DFT results

Within HISS, a neutral oxygen interstitial (Oᵢ) in RhBa₂ (space group No. 136) (24-site supercell) is found to have a D(E) averaged from about 0.4 eV below to about 0.4 eV above EF of 0.606 states/eV per atom.
A lead-for-indium substitution (Pb_In) (12-fold site) in In₅FeLa (space group No. 123) (1/20 substitution) was studied in HSE06 (remark: not the ground state; doubtful: the cells may be in different spin or electronic states, so their differences needn't come from the stated change), where its D(E) averaged from about 0.4 eV below to about 0.4 eV above EF equals 0.417 states/eV per atom, its spin polarization ratio near the Fermi energy equals -6.15 %, its M_tot per cell equals 10.59 Bohr magnetons and its largest on-site spin moment equals 2.993 Bohr magnetons.
Al₆CuNiPt₂ (space group No. 8) was studied in PBEsol, where its D(E) averaged from about 0.4 eV below to about 0.4 eV above EF equals 0.209 states/eV per atom.
Ta2Cu3Ga (space group P2/m) was studied in PBEsol (remark: doubtful: it relaxed to a cell whose proportions differ from the given one's by over 8%), where its D(E) averaged from about 0.4 eV below to about 0.4 eV above EF equals 0.740 states/eV per atom.
Al₂Ir₃Mn (space group No. 164) was studied in PBEsol, where its D(E) averaged from about 0.4 eV below to about 0.4 eV above EF equals 0.355 states/eV per atom, its spin polarization ratio near the Fermi energy equals 75.48 % and its largest on-site spin moment equals 3.417 Bohr magnetons.
Neutral calcium on the platinum site (Ca_Pt) (next to 2 Ca and 5 La) in Pt₂La₃Ca (space group No. 26) (24-site supercell) was studied in LAK, where its D(E) averaged from about 0.4 eV below to about 0.4 eV above EF equals 0.898 states/eV per atom.
Within PBEsol, an iron-for-rhodium substitution (Fe_Rh) in Sn₄AgRh₂ (space group No. 166) (1/8 substitution) is found to have a D(E) averaged from about 0.4 eV below to about 0.4 eV above EF of 0.471 states/eV per atom, a spin polarization ratio near the Fermi energy of -11.55 % and a largest on-site spin moment of 1.452 Bohr magnetons.
Cd substituting for In (6-fold site) in SrIn5 (space group F-43m) (1 in 20) was studied in HSE06 (remark: doubtful), where its D(E) averaged from about 0.4 eV below to about 0.4 eV above EF equals 0.438 states/eV per atom.
A neutral hydrogen interstitial (Hᵢ) in AlFe₈ (space group No. 139) (27-site supercell) was studied in PBEsol, where its D(E) averaged from about 0.4 eV below to about 0.4 eV above EF equals 0.920 states/eV per atom, its spin polarization ratio near the Fermi energy equals 23.99 %, its M_tot per cell equals 47.07 Bohr magnetons and its largest on-site spin moment equals 2.196 Bohr magnetons.
Within PBEsol, W substituting for Sc (5-fold site) in Sc8Ru2Al (space group Cm) (1 in 24) is found to have a D(E) averaged from about 0.4 eV below to about 0.4 eV above EF of 0.854 states/eV per atom.
Within PBEsol, Re substituting for Pd (site 1 of 2) in D022 TaPd3 (space group I4/mmm) (1 in 27) is found to have a D(E) averaged from about 0.4 eV below to about 0.4 eV above EF of 0.461 states/eV per atom.
GaCu₄Ge (space group No. 74) was studied in HSE06, where its D(E) averaged from about 0.4 eV below to about 0.4 eV above EF equals 0.184 states/eV per atom.
Ag₃Ni₂Co₃ (space group No. 65) was studied in AM05+SOC, where its D(E) averaged from about 0.4 eV below to about 0.4 eV above EF equals 1.307 states/eV per atom, its largest on-site spin moment equals 1.777 Bohr magnetons and its maximum magnitude of the site-projected orbital moment equals 0.149 Bohr magnetons.
Within v2-sregTM, a zirconium-for-hafnium substitution (Zr_Hf) in Hf₄SiP (space group No. 124) (1/16 substitution) is found to have a D(E) averaged from about 0.4 eV below to about 0.4 eV above EF of 0.391 states/eV per atom.
Within r2SCAN, Cl substituting for B in TaAlB (space group C2/c) (1 in 10) is found to have a D(E) averaged from about 0.4 eV below to about 0.4 eV above EF of 0.296 states/eV per atom.
A neutral H interstitial in ScBiSe (space group P4/nmm) (24-atom cell) was studied in AM05, where its D(E) averaged from about 0.4 eV below to about 0.4 eV above EF equals 0.520 states/eV per atom.